hexagonal CaCu5 (10-10) (P6/mmm), slab: large | r2SCAN | adsorption energy E_ads of H at the r2SCAN level -0.71 eV | adsorption energy E_ads of S at the r2SCAN level -2.85 eV | E_ads(H) − E_ads(S) (r2SCAN) 2.14 eV
monoclinic ScHf4N (100) (C2/c) | r2SCAN | adsorption energy E_ads of H at the r2SCAN level -1.33 eV
tetragonal LiNd4Se5 (001) (I4/m) | r2SCAN | adsorption energy E_ads of H at the r2SCAN level 0.307 eV | ΔE_CO* (r2SCAN) -0.63 eV | ΔE(H*) − ΔE(CO*) computed with r2SCAN 0.94 eV
rhombohedral Fe2Co4GaSi (11-20) (R-3m) | r2SCAN | adsorption energy E_ads of H at the r2SCAN level -0.78 eV | adsorption energy E_ads of S at the r2SCAN level -2.459 eV | E_ads(H) − E_ads(S) (r2SCAN) 1.68 eV
FePd7 (I4/mmm), (114) surface | r2SCAN | adsorption energy E_ads of H at the r2SCAN level -0.62 eV | ΔE_CO* (r2SCAN) -2.049 eV | ΔE(H*) − ΔE(CO*) computed with r2SCAN 1.43 eV
cubic NiAsSe (100) (P2_13) | r2SCAN | adsorption energy E_ads of H at the r2SCAN level 0.05 eV | ΔE_CO* (r2SCAN) -0.71 eV | ΔE(H*) − ΔE(CO*) computed with r2SCAN 0.76 eV
orthorhombic ScZr2N3 (Immm) | r2SCAN | adsorption energy E_ads of H at the r2SCAN level -0.25 eV | ΔE_OH* (r2SCAN) -1.664 eV | ΔE(H*) − ΔE(OH*) computed with r2SCAN 1.41 eV
CsCl-type RhIn (110) (Pm-3m) | r2SCAN | adsorption energy E_ads of H at the r2SCAN level -0.44 eV | adsorption energy E_ads of S at the r2SCAN level -1.158 eV | E_ads(H) − E_ads(S) (r2SCAN) 0.72 eV
orthorhombic Mn2FeGa3 (112) (Cmce) | r2SCAN | adsorption energy E_ads of H at the r2SCAN level -0.241 eV | ΔE_CO* (r2SCAN) -1.37 eV | ΔE(H*) − ΔE(CO*) computed with r2SCAN 1.13 eV
G-phase Zr6Co7Al16 (110), slab: large | r2SCAN | adsorption energy E_ads of H at the r2SCAN level -1.138 eV
tetragonal ZrTa2N (001) (P4/nmm) | r2SCAN | adsorption energy E_ads of H at the r2SCAN level 0.19 eV | adsorption energy E_ads of N at the r2SCAN level 0.68 eV | E_ads(H) − E_ads(N) (r2SCAN) -0.49 eV
cubic VMnCoGa (110) (F-43m) | r2SCAN | adsorption energy E_ads of H at the r2SCAN level -0.82 eV | adsorption energy E_ads of O at the r2SCAN level -1.90 eV | E_ads(H) − E_ads(O) (r2SCAN) 1.07 eV
ZrCuSiAs (P4/nmm) | r2SCAN | adsorption energy E_ads of H at the r2SCAN level -0.67 eV
AuCu3-type UGe3 (111) | r2SCAN | adsorption energy E_ads of H at the r2SCAN level 0.32 eV | adsorption energy E_ads of S at the r2SCAN level -0.96 eV | E_ads(H) − E_ads(S) (r2SCAN) 1.28 eV
cubic Zr6ZnGa (Pm-3) | r2SCAN (remark: −1.36 eV on another face) | adsorption energy E_ads of H at the r2SCAN level -1.16 eV
Fe5Ga3 (Cmmm), (221) surface | r2SCAN | adsorption energy E_ads of H at the r2SCAN level -0.85 eV | adsorption energy E_ads of N at the r2SCAN level -0.28 eV | E_ads(H) − E_ads(N) (r2SCAN) -0.57 eV
monoclinic Ni3Ge4 (310) (C2/m), slab: large | r2SCAN | adsorption energy E_ads of H at the r2SCAN level -0.13 eV | adsorption energy E_ads of O at the r2SCAN level 0.19 eV | E_ads(H) − E_ads(O) (r2SCAN) -0.32 eV
tetragonal TbPd2Ge2 (103) (I4/mmm) | r2SCAN | adsorption energy E_ads of H at the r2SCAN level -0.03 eV | ΔE_CO* (r2SCAN) -0.783 eV | ΔE(H*) − ΔE(CO*) computed with r2SCAN 0.75 eV
hexagonal ErFe3Ge2 (0001) (P6_3/mmc) | r2SCAN | adsorption energy E_ads of H at the r2SCAN level -1.02 eV | adsorption energy E_ads of N at the r2SCAN level -2.50 eV | E_ads(H) − E_ads(N) (r2SCAN) 1.47 eV
Hf2CP (P63/mmc), (10-10) surface, slab: large | r2SCAN | adsorption energy E_ads of H at the r2SCAN level -0.143 eV
trigonal Ca2CuIn3 (P3m1), slab: large | r2SCAN | adsorption energy E_ads of H at the r2SCAN level -0.465 eV | ΔE_CO* (r2SCAN) -1.35 eV | ΔE(H*) − ΔE(CO*) computed with r2SCAN 0.89 eV
orthorhombic Y3Ni4P4 (Immm) | r2SCAN (remark: −0.64 eV on another face) | adsorption energy E_ads of H at the r2SCAN level -1.03 eV
monoclinic La5Ir2O12 (11-2) (C2/m) | r2SCAN | adsorption energy E_ads of H at the r2SCAN level -1.006 eV
triclinic FeCo4Ni7 (001) (P-1) | r2SCAN | adsorption energy E_ads of H at the r2SCAN level -0.58 eV | adsorption energy E_ads of O at the r2SCAN level -0.23 eV | E_ads(H) − E_ads(O) (r2SCAN) -0.35 eV
Heusler Co2TaAl (110) | r2SCAN | adsorption energy E_ads of H at the r2SCAN level -0.99 eV | adsorption energy E_ads of S at the r2SCAN level -3.42 eV | E_ads(H) − E_ads(S) (r2SCAN) 2.42 eV
cubic ScZr3 (100) (Pm-3m) | r2SCAN | adsorption energy E_ads of H at the r2SCAN level -0.97 eV
Fe2Ni3 (C2/m), (11-2) surface | r2SCAN | adsorption energy E_ads of H at the r2SCAN level -0.59 eV | ΔE_CH3* (r2SCAN) 0.31 eV | ΔE(H*) − ΔE(CH3*) computed with r2SCAN -0.91 eV
hexagonal PrAgSn (10-12) (P6_3mc) | r2SCAN | adsorption energy E_ads of H at the r2SCAN level -0.85 eV | adsorption energy E_ads of Cl at the r2SCAN level -2.87 eV | E_ads(H) − E_ads(Cl) (r2SCAN) 2.03 eV
TaWB (Cmcm) | r2SCAN | adsorption energy E_ads of H at the r2SCAN level -1.096 eV
monoclinic Ti5TaC3 (010) (C2/m) | r2SCAN | adsorption energy E_ads of H at the r2SCAN level -1.224 eV
PbCu3S4 (I-42m), (112) surface | r2SCAN | adsorption energy E_ads of H at the r2SCAN level -0.77 eV | adsorption energy E_ads of Cl at the r2SCAN level -0.15 eV | E_ads(H) − E_ads(Cl) (r2SCAN) -0.62 eV
fcc Ir (Fm-3m), (111) surface | r2SCAN | adsorption energy E_ads of H at the r2SCAN level -0.50 eV | adsorption energy E_ads of O at the r2SCAN level 0.65 eV | E_ads(H) − E_ads(O) (r2SCAN) -1.15 eV